AgCuIn<sub>2</sub>Se<sub>2</sub>Te<sub>2</sub> (space group C2, monoclinic) by HSE06 => theoretical largest gap near E<sub>F</sub> 0.790 eV, theoretical highest occupied to lowest unoccupied eigenvalue gap 0.790 eV
cotunnite HfO<sub>2</sub> (space group Pnma, orthorhombic) by HSE06 => theoretical largest gap near E<sub>F</sub> 4.910 eV, theoretical highest occupied to lowest unoccupied eigenvalue gap 4.910 eV; vs expt.: HfO2 (phase not stated): band gap 5.65 eV (300 K)
Ra<sub>2</sub>ZnBi<sub>2</sub> (space group C2/c, monoclinic), neutral radium vacancy (V<sub>Ra</sub>), 30 atoms/cell by PBEsol => theoretical largest gap near E<sub>F</sub> 0.347 eV, theoretical highest occupied to lowest unoccupied eigenvalue gap 0.000 eV
Ga<sub>3</sub>Al<sub>2</sub>BAs<sub>6</sub> (space group P3m1, trigonal) by M06-SX => theoretical largest gap near E<sub>F</sub> 0.920 eV, theoretical highest occupied to lowest unoccupied eigenvalue gap 0.920 eV